HSE gives Ba3Sn2O7 in Cmmm (-0.8% biaxial strain in the (100) plane) a computed bandgap of 3.52 eV. r²SCAN gives Ru5Ga3 in No. 65 a computed bandgap of 0.00 eV.